Simulation summary

LAK on r2SCAN geometries predicts that a Zn atom (bonded to 4 O; 3.71 Å from the defect) at an O vacancy holding one H (charge +1; as H on metal; the missing O was bonded to 2 In and 2 Zn; nearest metals Zn at 1.9 Å, Zn at 1.9 Å, In at 2.1 Å, In at 2.5 Å and Zn at 3.7 Å) in amorphous In-Ga-Zn oxide (In:Ga:Zn = 3:1:1) (remark: such values missed their lab check; a learned potential made the glass) has a ⁶⁷Zn quadrupolar coupling constant C_Q of -28.2 MHz.
r2SCAN+rVV10 gives the band of the bend of OH bonded to Si (mixed with the Si-O stretch of OH bonded to Si; motion of the slab's own bonds; the higher in wavenumber of 2 such; 2 modes per cell) at the reacting site before the step O-SiMe3* + ZrCl4 → O-ZrCl3* + SiMe3Cl (earlier: SiMe3(NMe2) binds at O-H and loses NMe2 as HNMe2) on SiO2(101) (α-cristobalite, 4.9 single silanols/nm²) (1.6 nm² supercell) (remark: such values missed their lab check in r2SCAN+rVV10) a harmonic wave number of the lowest-energy mode in the band of 964 cm⁻¹ and a highest harmonic frequency in the band of 984 cm⁻¹.